DFT results

The vacancy-H pair (V_Al–H_i) in wurtzite AlN (space group P63mc) (q = -1, point group C1, approximately Cs) was studied in r²SCAN, where its H–N bond length at the defect equals 1.031 Å, its H...N separation between the hydrogen of the defect and the closest acceptor it points towards equals 2.494 Å and its total spin moment m_spin equals 1 μ_B.